Simulation summary

compound, space group, system, theory, remark, result
monoclinic gallium oxide, -, "Ni dopant on a Ga site (Ni_{Ga}), direction-averaged, octahedral Ga position, defect charge +1, N_defect = 1 x 10^20 cm^-3, carrier scattering of phonons omitted", r²SCAN + T-matrix and Boltzmann transport, this method missed its lab check on dopants that give free carriers; the defect's scattering is probably a little low; the change in the bonds probably reaches beyond the atoms calculated, κ_lat at 300 K with the defect modeled as a pure force-constant perturbation 17.6 W m-1 K-1
Ge dangling bond (backed by two Si and one Ge) with added OH near the interface of SiO2 on relaxed Si0.5Ge0.5(001), -, 0.5 Å from interface 2 on the Si0.5Ge0.5 side, r²SCAN, "one site in one model; the site was built around H, so may be tight; a lower structure may be missing; not checked against measurements", "binding energy (positive if bound) relative to a free OH radical, charge 0 before and after 3.84 eV; binding energy of OH (positive for bound) referenced to the free OH radical, E_F at the valence-band maximum of Si0.5Ge0.5 3.75 eV; E_b relative to an isolated OH radical (positive if bound), E_F at midgap of Si0.5Ge0.5 3.45 eV; E_b (positive = bound) vs. free OH radical, E_F = E_CBM of Si0.5Ge0.5 3.15 eV"
cobalt, No. 225, "Ru_Co-O_i pair, N = 108 sites, r = 3.07 Å, 3 common host neighbours, CN(O) = 6 Co, moments aligned parallel", r²SCAN, -, local magnetic moment on Ru 1.30 μB; local magnetic moment on O 0.18 μB
a free-standing (111) film of 4 cation layers cut from brookite (Pbca) TiO2, -, "indexed on a 9.2 × 5.4 × 5.1 Å cell, with 4 HF taken up on each face per 74 Å² cell", r²SCAN on r²SCAN+rVV10 geometries, not checked against measurements; sensitive to the arrangement of H, absolute vacuum-level difference between the two surfaces 0.01 eV
bulk LiF, Fm-3m, etch reaction LiF(s) + H2O(g) → Li(OH)(g) + HF(g), ωB97M-V//r²SCAN+rVV10, only r2SCAN+rVV10 has a lab check's verdict, "overall reaction energy, normalized per atom removed 3.69 eV"
HfO2, Pca21, "Zr on Hf's site next to Zr on Hf's site, charge -1, spin 1/2, about C1 symmetry, nucleus: Hf with 7 O at 2.06 to 2.23 Å, 3.51 Å from the atom with the most spin", DD-PBE0 on HSE06 geometries, hardly checked against measurements for such a metal; the electron may be partly the host's own; the isotropic part lacks core polarization, Hf-177 isotropic HFCC 27.5 MHz; ¹⁷⁷Hf anisotropic hyperfine parameter b (A∥ = a + 2b) -0.73 MHz
amorphous In-Zn-O with In:Zn = 1:5, -, "O atom (bonded to 4 Zn; 3.39 Å from the defect) at an O vacancy (charge 0; the missing O was bonded to 1 In and 3 Zn; nearest metals Zn at 1.7 Å, In at 1.8 Å, Zn at 2.1 Å, Zn at 2.2 Å and Zn at 3.2 Å)", r²SCAN, not checked against measurements; a learned potential made the glass; includes a lasting rearrangement of the glass; with the core hole its sign may differ, "initial-state O 1s core-level binding energy shift relative to the O average in the defect-free film 0.33 eV; ΔE_B(O 1s, initial state) with respect to the same site in the defect-free cell 0.25 eV"
bare wurtzite ZnO(10-10), -, "C atom (in C3H7O; bonded to 3 H and C; one of 2 alike) of the adsorbed product of the step Ti(OiPr)4 → Ti(OiPr)3* + OiPr*, coverage 0.75 per nm²", r²SCAN ΔSCF on r²SCAN+rVV10 geometries, "its lab check passed, but had no case like this; the product may have lower forms", "C 1s BE (vs. E_vac of the adsorbate-free surface, one-point calibration to experiment) 289.84 eV"